First-principles data

[r2SCAN] cesium hexafluoroiodate(V) (CsIF₆) (space group R3̄, #148), (112̄0) face, 4.1 Å film: ionization potential = 7.48 eV
[HSE06+D3] ZrHf₄S₈Te₂ (space group C2/m, #12), isolated sheet, 1 layer: electron affinity = 4.84 eV
[PBEsol] Zr4AuC2As (space group P-6m2), Mo substituting for Zr (site 2 of 2), 1 in 16: D(E) averaged from about 0.4 eV below to about 0.4 eV above E_F = 0.548 states/eV per atom
[r2SCAN] MnCuSrGe₂(100) slab (space group I4̄m2, #119), 8.4 Å film (remark: doubtful: it includes the strain energy of another functional's geometry): surface energy γ = 1.20 J m-2
[r2SCAN] Ga₈NiLa₂ (space group Cmmm, #65): D(E) averaged from about 0.4 eV below to about 0.4 eV above E_F = 0.409 states/eV per atom
[HSE06+D3(BJ)] Bi₄BaO₆Cl₂ (space group I4/mmm, #139), neutral O vacancy defect (Vac_{O}) (next to 2 Bi), 26-atom cell: D(E) averaged from about 0.4 eV below to about 0.4 eV above E_F = 0.084 states/eV per atom
[PBEsol] PtVS₄ (space group C2/m, #12), isolated sheet, 1 layer (remark: doubtful: it includes the strain energy of another functional's geometry): ΔH_f = -0.65 eV atom⁻¹
[GFN1-xTB (tight binding)] platinum sesquisulfide (Pt₂S₃) (space group C2/m, #12): D(E) averaged from about 0.4 eV below to about 0.4 eV above E_F = 0.276 states/eV per atom
[PET-OMat-S (machine-learned potential)] TcCs₂Br₄I₂(101) slab (space group I4/mmm, #139), 12.4 Å film: surface energy γ = 0.03 J m-2
[LDA] Bi₄Sb₂SeTe₈ (space group P3m1, #156), neutral Te vacancy defect (Vac_{Te}) (site 2 of 8), 45-atom cell, from the pure elements (remark: doubtful: it includes the strain energy of another functional's geometry): defect formation enthalpy ΔH_f = 1.99 eV
[r2SCAN] PdSe₆I₂, As atom occupying a Se lattice site (As_{Se}) (site 2 of 3) in a sheet, 1 in 24: net spin magnetic moment per cell = 1 μB, largest on-site spin moment = 0.407 μB
[r2SCAN] Mg2InBi (space group Pmmn), (100) surface, 13.3 Å film (remark: doubtful: the cells may differ in a second way, such as a distortion that only some of them made, so their differences needn't come from the stated change): average nearest-neighbour interatomic distance = 3.127 Å, slab thickness between the outermost nuclei = 10.82 Å, smallest interatomic separation = 3.106 Å
[HSE12] Zn2Al3 (space group P-3m1): D(E) averaged from about 0.4 eV below to about 0.4 eV above E_F = 0.300 states/eV per atom
[HISS+SOC] Al₂Ga₃InAs₆(100) slab (space group C2, #5), 18.2 Å film: ionization potential = 5.67 eV
[HSE06] AlGa₂(001) slab (space group P4/mmm, #123), 6.1 Å film (remark: doubtful: the k-mesh, or the interpolation on it, may be too coarse): electron work function = 4.50 eV
[HSE06] BaAgSeF (space group P4/nmm), (100) surface, 8.6 Å film: theoretical lowest direct bandgap = 2.045 eV
[r2SCAN] Al₈Ni₄Ca (space group C2/m, #12): unit-cell edge length a = 9.938 Å, b-axis lattice constant = 8.559 Å, cell length c = 5.050 Å
[MACE-MPA-0 (machine-learned potential)] SnIn₂CuAu₂ (space group P4̄m2, #115), Pt atom occupying a Cu lattice site (Pt_{Cu}), 1 in 4: substitution energy = -0.33 eV
[HSE06] Y4AsP2Se (space group P2/m), S substituting for Se, 1 in 4: substitution energy = -0.29 eV
[HISS] MnCa₂I₆ (space group R3̄, #148): largest on-site spin moment = 4.752 μB
[PBEsol] Hf₂CSe MAX phase(112̄0) slab, 6.8 Å film: electron work function = 3.83 eV
[r2SCAN] MgSc5Ni4 (space group P4/mmm), (110) surface, 8.9 Å film: average nearest-neighbour interatomic distance = 2.613 Å, slab thickness between the outermost nuclei = 6.857 Å, smallest interatomic separation = 2.473 Å
[HSE06] Ca2MgSbBi (space group Cmc21), (100) surface, 9.4 Å film: theoretical VBM–CBM gap = 0.79 eV
[HSE06] Sn₂AlY (space group P4/mmm, #123), neutral Sn vacancy defect (Vac_{Sn}), 32-atom cell, from the pure elements (remark: doubtful: it includes the strain energy of another functional's geometry): defect formation enthalpy ΔH_f = 0.73 eV